{"compound": "trigonal yttrium oxide fluoride", "system": "(0001) facet, 6.3 Å thin film", "method": "LDA", "E_vac − E_VBM [eV]": 6.70}
{"compound": "rock-salt hafnium(III) nitride", "system": "(001) facet, 4.5 Å thin film", "method": "PET-MAD-S 1.6 (machine-learned potential)", "surface formation energy [J m⁻²]": 1.52}